compound; case; functional; remark; mean ICOHP of the intact Pd–Pd back bonds before modification, for surface Pd bonded to 1 H of the added atoms [eV]; bond-averaged ICOHP for intact back bonds from surface Pd with 1 added H to neighboring Pd, after modification [eV]
H-adsorbed Pd(111) (θ = 3.8 H/nm², initially adsorbate-free surface); 0.79 nm² cell; r2SCAN+rVV10; "from a provisional projection; its electronic state is in doubt; r2SCAN+rVV10's magnetism here may be an artefact"; -0.91; -0.83